{"formula": "cubic Co(112) surface", "sg": "Fm-3m", "case": "unreconstructed (111) vicinal", "expt.": "Co (Fm-3m): mean surface energy 2.282 J/m² (high temperature, near melting point)", "xc": "r2SCAN+rVV10 on rescaled PBEsol geometries", "remark": "not checked against measurements", "surface energy [J/m²]": 2.99}
{"formula": "T-phase (P42/nmc) HfO2 (110) film with 6 layers of metal ions and vacuum on both sides", "case": "3.6 × 3.6 × 5.2 Å cell setting, surface peroxide formed by adding 2 O per face per 26 Å² cell", "xc": "r2SCAN on r2SCAN+rVV10 geometries", "remark": "not checked against measurements; it may have no barrier to the lower form; only metastable", "surface energy (mean of both faces, relative to the crystal and free O2 at 0 K) [J/m²]": 1.92, "energy relative to the bulk monoclinic (P21/c) phase and free O2 at 0 K [meV per cation]": 666.2, "magnitude of the difference between its faces' vacuum levels [eV]": 0.01}
{"formula": "slab model of the antipolar orthorhombic Pbca Hf0.5Zr0.5O2 (010) surface (free-standing, 6 cation layers)", "case": "Miller indices referred to a 10.0 × 5.2 × 5.1 Å cell, alternating Hf and Zr planes, 2 O each replaced by 2 F per surface per 51 Å² cell", "xc": "r2SCAN+rVV10", "remark": "not checked against measurements", "surface energy (mean of both faces, relative to the crystal and free HF and H2O at 0 K) [J/m²]": 0.11, "energy relative to the bulk monoclinic (P21/c) phase and free HF and H2O at 0 K [meV per cation]": 50.8, "energy of the crystal that it was cut from relative to the bulk monoclinic (P21/c) phase [meV per cation]": 21.6, "magnitude of the difference between its faces' vacuum levels [eV]": 0.17}